Computed values

Pt3Pd3Cr2 (space group Fmmm) (spins ferromagnetic) was studied in PBEsol, where its total magnetic moment per atom equals 0.64 μ_B/atom.